We ran r2SCAN ΔSCF on r2SCAN+rVV10 geometries on a C atom (bonded to 3 H and Si; C-Si 1.87 Å; one of 3 alike) of intact adsorbed SiMe4 on (2×2)-O_hcp/Ru(0001) at θ_O = 0.25 (at a coverage of 0.99/nm²) (remark: not checked against measurements) and found that its initial-state part of the C 1s shift (relative to C bonded to 3 H and Si in gaseous SiMe4, after adding the adsorbate-free surface's work function) is 0.71 eV.